DFT results

## Mg4ZnS2TeSe2 (Cm)
HSE results
remark: doubtful: it includes the strain energy of another functional's geometry
energy relative to the composition-weighted average of Mg4ZnS2Se3 and Mg4ZnS2Te3 in their Imm2 forms: 13.32 meV/atom